Simulation summary

| Compound | System | Functional | Remark | Stable charge state at the VBM of GaN [e] | Thermodynamically stable charge state at E_F = E_CBM in GaN [e] |
|---|---|---|---|---|---|
| interstitial H near the SiO2/GaN(1-100) interface | distance to interface 2 = 3.5 Å, in a-SiO2, CN(O) = 1 at q = +1, CN(Si) = 1 at q = -1 | r²SCAN | one site in one model; shallow levels aren't counted; its depth differs with its charge | 1 | -1 |